Computed values

We ran r2SCAN meta-GGA on an O dangling bond (backed by one Si) with added H near the interface of SiO2 on Si0.75Ge0.25(001) strained to Si (in the amorphous SiO2, 5.4 Å away from interface 1) (remark: one site in one model; a lower structure may be missing; the same calculation in HSE06 missed its lab check) and found that its binding energy (positive if bound) relative to interstitial H 5.4 Å into the amorphous SiO2 (Fermi level at the VBM of Si0.75Ge0.25) is 4.14 eV, its binding energy (positive if bound) relative to interstitial H 5.4 Å into the amorphous SiO2 (Fermi level at mid-gap of Si0.75Ge0.25) is 3.97 eV and its binding energy (positive if bound) relative to interstitial H 5.4 Å into the amorphous SiO2 (Fermi level at the CBM of Si0.75Ge0.25) is 3.40 eV.